[DFT-HSE06] As monovacancy near the interface of HfO₂-capped, Ga-terminated GaAs(001), 4.7 Å into the GaAs from interface 1, the upper cation-terminated (001) face of GaAs against HfO2, at a site bonded to 4 Ga (remark: one site in one model; a metastable level; this method missed its lab check): E(+1/0) − E_V, with E_V of GaAs = 0.70 eV, thermodynamic transition level (+1/0), energy below the conduction band edge of GaAs = 0.55 eV, E(+1/0) − E_V, with E_V of amorphous HfO₂ = 2.86 eV, (+1/0) charge transition level below the CBM of amorphous HfO₂ = 2.69 eV
[r2SCAN with semicore states] amorphous multicomponent oxide with In, Ga and Zn cations in a mole ratio of 2:1:2, Ga atom (bonded to 5 O at 1.82 to 2.22 Å), defect-free, quenched sample 6 (remark: such values missed their lab check; a learned potential made the glass): ⁷¹Ga quadrupole coupling constant (C_Q) = 37.6 MHz
[DFT-HSE06] zinc-blende CdS (F-43m), interstitial Pt (remark: a lower state may be missing; this method missed its lab check on levels): full width at half maximum of the emission band at room temperature for electron capture at charge +1 = 0.37 eV
[DFT-r2SCAN] NaCl (Fm3̄m), in tension along [111], other stresses relaxed: elastic strain energy per atom under a tensile strain of 15% = 56.3 meV/atom, elastic strain energy per atom under a tensile strain of 17.5% = 76.1 meV/atom, elastic strain energy per atom under a tensile strain of 20% = 98.8 meV/atom
[DFT-r2SCAN] monoclinic ZrO2 (P21/c), Hf on Zr's site next to Sc on Zr's site, charge -1, atom: O with 2 Zr at 2.13 to 2.24 Å, 1 Hf at 2.20 Å and 1 Sc at 2.21 Å, 2.2 Å from the defect: O Bader charge q (ground state) = -1.36 e, change in O Bader charge relative to the perfect crystal = 0.00 e
[r2SCAN+rVV10] HfF4(100), ligand transfer F* + Ti(NMe2)4 → NMe2* + TiF(NMe2)3, which hands NMe2 to a top Hf atom (originally bonded to 6 F), 1.52 nm² cell: QTAIM charge of the reacting Hf atom in the transition state = 2.83 e, QTAIM charge of the reacting F atom in the transition state = -0.77 e, QTAIM charge of the reacting Ti atom in the transition state = 2.05 e, QTAIM charge of the reacting N atom in the transition state = -1.27 e
[HISS] diamond-cubic Ge (Fd-3m), As on Ge's site next to a vacancy of Ge, net spin 0 μB at charge -1 and 1 μB at charge -2 (remark: the spin is unsure; this method missed its lab check): (-/2-) level relative to the valence band maximum = 0.55 eV, (-/2-) level's depth below the conduction band minimum = 0.52 eV
[DFT-HSE06] t-phase ZrO₂ (P42/nmc) with 6.25% Ho (cation-site basis) and 1.56% compensating O vacancies (O-site basis), stress-free, one quasi-random Zr30Ho2O63 cell (remark: the same calculation in r2SCAN+rVV10 missed its lab check): mean static relative permittivity at constant strain = 43.7, smallest principal value of ε_r^S (static) = 20.9, median principal value of the static relative permittivity tensor, constant strain = 54.0, highest principal static relative permittivity at constant strain = 56.3
[RPBE//rev-vdW-DF2] reaction Ru(acac)3* → Ru(acac)2* + acac* on Ru(101̄5) precovered with 4.1 CH₃ per nm², 1.69 nm² cell, acac: acetylacetonate (remark: any barrier to entering the layer is left out): transition-state energy referenced to the vapor-phase reactant = 2.74 eV
[rev-vdW-DF2] amorphous InGaZnO4 with 6.9 OH per nm², band of the bend of OH bonded to Ga and In (the highest in wavenumber of 3 such; one mode per cell) at the reacting site after the step O-H* + O-SiH2(NEt2)* → (O)2SiH2* + HNEt2 (earlier: SiH2(NEt2)2 binds at O-H and loses NEt2 as HNEt2), 1.2 nm² cell (remark: such values missed their lab check in r2SCAN+rVV10; one small patch, and a learned potential made the glass; the product may have lower forms): ν̃_harm = 1064 1/cm
[PBEsol on r2SCAN geometries] an extra Ir atom in amorphous Si2N2O, mean over cells' lowest sites (remark: not checked against measurements; a learned potential made the glass; the guest binds to a flaw of the glass in some cells; this method may prefer other sites; inside a band): (2+/+) level relative to the valence band maximum = -0.24 eV
[DFT-r2SCAN] GeSi3 (P-4m2), Ce on Ge's site, an ordered alloy (remark: this charge state isn't settled; may be far off, from a poor partition): cerium Bader net charge at a total defect charge of 0 = 1.42 e